At the r²SCAN on HSE06 geometries level, Vac$_\text{O}$ in zircon (ZrSiO$_{4}$) (charge +1, spin 1/2, about Cs symmetry, nucleus: Zr with 7 O at 2.08 to 2.23 Å, 3.13 Å from the atom with the most spin) (remark: this charge is never the stable one; the isotropic part is numerically unsure by about 3 MHz; the isotropic part lacks core polarization; in a test radical the isotropic part was over 25% off the all-electron value) shows an a$_{iso}$(⁹¹Zr) of 7.11 MHz.
At the HSE06 level, the (Al$_\text{La}$–Zr$_\text{La}$) defect complex in hexagonal La$_{2}$O$_{3}$ (charge 0, spin 1/2, about Cs symmetry, nucleus: Zr with 5 O at 2.05 to 2.34 Å and 1 Al at 3.12 Å, part of the defect and with the most spin) (remark: hardly checked against measurements for such a metal; this charge is never the stable one; much of the isotropic part may be the PAW potential's error; the isotropic part is numerically unsure by about 3 MHz; the orbital term is left out, and may be large; the isotropic part lacks core polarization) shows an a$_{iso}$(⁹¹Zr) of -151 MHz.
At the DD-PBE0 on HSE06 geometries level, Sc$_\text{Zr}$ in monoclinic ZrO$_{2}$ (charge +1, spin 1, about C1 symmetry, nucleus: Zr with 7 O at 2.06 to 2.25 Å, 2.19 Å from the atom with the most spin) (remark: a lower, rearranged state exists; the isotropic part is numerically unsure by about 3 MHz; the isotropic part lacks core polarization) shows an a$_{iso}$(⁹¹Zr) of 5.16 MHz.
According to PBEsol on HSE06 geometries, W on Hf's site next to a vacancy of O in HfZrO4 (Pc) (polar orthorhombic phase, Hf and Zr in alternate (001) planes, charge +1, spin 1/2, on the O site with 2 Hf and 2 Zr at a mean 2.19 Å, about C1 symmetry, nucleus: Zr with 6 O at 2.06 to 2.23 Å, 3.41 Å from the atom with the most spin) (remark: hardly checked against measurements for such a metal; the isotropic part is numerically unsure by about 3 MHz; the isotropic part lacks core polarization) has an a$_{iso}$(⁹¹Zr) of 7.17 MHz.